First-principles data

IrPdSi2 (space group Pmn21) / SCAN / calculated energy gap 0.00 eV
Pd2AuAg (space group Fm-3m) / RPBE (remark: doubtful) / mean density of states in a window of roughly ±0.2 eV centred on EF 0.510 states/eV per atom / avg. Fermi velocity vF 3.614 10⁵ m/s
TiSiC2 (space group Pm), Pm order with 67% unlike pairs / DFT (PBEsol) / ρ_calc 3.571 g/cm³ / mean NN distance 1.936 Å
cubic SrTiO3 (space group Pm-3m) / DFT (PBE) / E − E(P63/mmc) -37.80 meV per atom